{"compound": "α-cristobalite SiO2(101) with an F coverage of 4.9 nm⁻²", "system": "ligand transfer F* + Zn(CH3)2 → CH3* + ZnF(CH3), which hands CH3 to a top Si atom (originally bonded to 3 O and 1 F), 1.63 nm² slab cell", "method": "HSE06-D3(BJ)//r2SCAN+rVV10", "remark": "r2SCAN+rVV10 missed its lab check on barriers", "activation barrier (from the adsorbed state) [eV]": 1.27, "transition-state energy (relative to the separated reactants) [eV]": 0.89, "reverse barrier (from the adsorbed products) [eV]": 1.17, "overall barrier (largest rise from any state to a later one, desorption included) [eV]": 1.27}